compound	case	method	remark	energy of the initial state relative to the neutral passivated site alone and H2S in the gas [eV]	energy of the final state relative to the neutral passivated site alone and H2S in the gas [eV]
Si dangling bond back-bonded to three O atoms near the Si(001)/SiO2 interface, model 2	2.6 Å into the amorphous SiO2 from interface 1, total charge 0, reaction: Si-H + H2S → Si-SH + H2	HSE06	one path at one site in one model; not checked against measurements	0.23	0.48